Calculated properties

Ba6Ir5O16 in Cmce
functional: DFT-r2SCAN
average volume per atom: 14.9 Å³/atom

Sn$_3$AlSc$_5$ in P6$_3$/mcm
functional: DFT-r2SCAN
avg. Bader charge (Sc): 1.36 e
avg. Bader charge (Al): -1.02 e
avg. Bader charge (Sn): -1.93 e

La$_3$TeS$_2$ in P$\bar{3}$m1
functional: r²SCAN+rVV10
mean Bader basin volume V$_{Bader}$ of La: 23.4 Å^3
mean Bader basin volume V$_{Bader}$ of Te: 40.4 Å^3
mean Bader basin volume V$_{Bader}$ of S: 28.4 Å^3

Cs$_2$Co$_3$N$_{24}$ in P2$_1$/c
functional: DFT-r2SCAN
calculated min. direct gap: 1.40 eV